Within transition-state theory on r²SCAN+rVV10 (no better than guessing on published processes), the initial uptake of bis(ethylcyclopentadienyl)ruthenium after the inhibitor bis(dimethylamino)dimethylsilane (100 Pa; a full layer wherever it stays) on bare Mo(110) versus methylated amorphous SiO2 (a model of SiOCH), with 2.8 Si-CH3 and 1.4 OH per nm² (precursor at 10 Pa) (remark: this method missed its lab check on sticking probabilities; first steps on ideal surfaces, not a film's selectivity; one patch of a glass that a learned potential made; the slab may have a lower form; this approach missed its lab check on selectivity; uptake on Mo(110) may be too high; uptake on SiOCH may be too high) is found to have a log10 of the uptake rate on Mo(110) over that on SiOCH (150 °C) of 21.7, a log10 of the uptake rate on Mo(110) over that on SiOCH (250 °C) of 16.4 and a log10 of the uptake rate on Mo(110) over that on SiOCH (350 °C) of 13.1.